Calculated properties

When NbSi<sub>4</sub>C<sub>5</sub> (I-4m2) is calculated with LAK, the density of states within about 0.2 eV of the Fermi level is 0.336 states/eV per atom.

When Ti<sub>3</sub>PtAl<sub>4</sub> (Pm) is calculated with PBE, the density of states within about 0.2 eV of the Fermi level is 0.707 states/eV per atom.

We ran rSCAN on Pd<sub>3</sub>Bi<sub>2</sub>AlI<sub>2</sub> (I-4m2) and found that its density of states within about 0.2 eV of the Fermi level is 0.346 states/eV per atom.

When RuCoNiSi<sub>6</sub> (P3m1) (biaxially strained by +3% in the (0001) plane) is calculated with PBEsol, the density of states within about 0.2 eV of the Fermi level is 0.387 states/eV per atom and the mean in-plane stress, positive in tension is 7.539 GPa.